DFT results

Q: What does r2SCAN meta-GGA give for a near-interface C dangling bond with three Si neighbours in SiO2 on the polar 4H-SiC surfaces (0.8 Å into the 4H-SiC from interface 2, the C face, (000-1), of 4H-SiC against SiO2, total charge 0, reaction: C-H + H2O → C-OH + H2) (remark: one path at one site in one model; not checked against measurements)?
A: The ETS − EIS is 4.09 eV, the reverse reaction barrier is 1.81 eV and the reaction energy is 2.29 eV.

Q: What does HSE06 hybrid DFT give for a regular Si-Si bond near the interface of nitrided SiO2 on Si(001) (1.2 Å into the Si from interface 1, total charge 0, reaction: Si-Si + H2 → Si-H + H-Si) (remark: one path at one site in one model; not checked against measurements)?
A: The ETS − EIS is 2.22 eV, the reverse reaction barrier is 1.25 eV and the reaction energy is 0.97 eV.

Q: What does HSE06 hybrid DFT give for a normal Si-Si bond near the interface between SiO2 and Si0.75Ge0.25(001) strained to the Si lattice constant (1.6 Å into the Si0.75Ge0.25 from interface 1, total charge 0, reaction: among the atoms of Si-Si + H2O, a step that breaks Si-Si and O-H and forms Si-O, Si-H and Si-O) (remark: one path at one site in one model; a more direct path may be much lower; not checked against measurements)?
A: The ETS − EIS is 2.46 eV and the reverse reaction barrier is 2.15 eV.

Task: estimate the r2SCAN meta-GGA result for an O vacancy near the interface of amorphous Al2O3 on amorphous InGaZn4O7 (5.2 Å into the amorphous Al2O3 from interface 1, total charge +2, reaction: H in the O vacancy + H on a nearby anion → the vacancy + H2) (remark: one path at one site in one model; an end point may not be fully relaxed; may include a change elsewhere in the stack; more than one step, with one saddle converged; the reactants have a lower arrangement; not checked against measurements).
Answer: ETS − EIS 0.02 eV

Task: estimate the r2SCAN+rVV10 result for an O vacancy near the interface of amorphous HfO2 on amorphous InGaZnO4 (0.5 Å into the amorphous InGaZnO4 from interface 2, total charge 0, reaction: the O vacancy + H2 → 2 H on its cations) (remark: one path at one site in one model; the H2 is bound to the site; the start is hardly a minimum; the reactants have a lower arrangement; not checked against measurements).
Answer: ETS − EIS 0.03 eV and reaction energy -0.58 eV

Task: estimate the HSE06 hybrid DFT result for oxygen vacancy (V_O) close to the interface between amorphous SiO2 and amorphous InGaZnO4 (model 2) (2.3 Å into the amorphous InGaZnO4 from interface 1, total charge +2, reaction: H in the O vacancy + H on a nearby anion → the vacancy + H2) (remark: one path at one site in one model; an end point may not be fully relaxed; may include a change elsewhere in the stack; the path dips below its start; the reactants have a lower arrangement; no saddle lies above both ends; not checked against measurements).
Answer: ETS − EIS 1.13 eV

Task: estimate the r2SCAN meta-GGA result for O-vacancy defect near the interface of an amorphous HfO2 film on amorphous In3GaZn2O8 (2.8 Å into the amorphous In3GaZn2O8 from interface 2, total charge +2, reaction: H in the O vacancy + H on a nearby anion → the vacancy + H2) (remark: one path at one site in one model; the reactants have a lower arrangement; not checked against measurements).
Answer: ETS − EIS 0.54 eV and reaction energy 0.47 eV

Task: estimate the HISS result for a Si_3≡Si• defect near the interface of the HfO2/SiO2/Si(001) stack (0.4 Å into the Si from interface 1, the upper (001) face of Si against SiO2, total charge +1, reaction: Si-H + H on an anion → bare Si + H2) (remark: one path at one site in one model; the reactants have a lower arrangement; the same calculation in HSE06 missed its lab check).
Answer: ETS − EIS 1.32 eV

Task: estimate the HISS result for regular O atom near the a-HfO2/a-In2O3 interface (5.4 Å into the amorphous HfO2 from interface 1, total charge +1, reaction: O-H → H on another O, sought towards the channel's middle) (remark: one path at one site in one model; not checked against measurements).
Answer: ETS − EIS 0.51 eV, reverse reaction barrier 0.89 eV and reaction energy -0.38 eV

Q: What does HISS give for a Si dangling bond (backed by two Si and one Ge, a model of the Pb1 centre) near the interface of SiO2 on strained Si0.5Ge0.5(001), lattice-matched in-plane to Si (1.0 Å into the Si0.5Ge0.5 from interface 1, total charge 0, reaction: Si-H → bare Si + H in a nearby bond) (remark: one path at one site in one model; the same calculation in HSE06 missed its lab check)?
A: The ETS − EIS is 2.92 eV, the reverse reaction barrier is 0.77 eV and the reaction energy is 2.15 eV.

Q: What does HSE06 hybrid DFT give for host In-O bond close to the interface of an amorphous Al2O3 film on amorphous InGaZnO4 (2.0 Å into the amorphous InGaZnO4 from interface 1, total charge 0, reaction: In-O + NH3 → In-NH2 + H-O) (remark: one path at one site in one model; the bonds that change differ from those named; an end point may not be fully relaxed; more than one step, with one saddle converged; not checked against measurements)?
A: The ETS − EIS is 0.91 eV.

Q: What does HSE06 hybrid DFT give for an N vacancy in the near-interface region of Si3N4 on polar-face GaN (1.2 Å into the amorphous Si3N4 from interface 1, the Ga face, (0001), of GaN against Si3N4, total charge +2, reaction: H in the N vacancy → the vacancy + H on a nearby anion) (remark: one path at one site in one model; a higher saddle may be missing; more than one step, with one saddle converged; not checked against measurements)?
A: The ETS − EIS is 2.55 eV.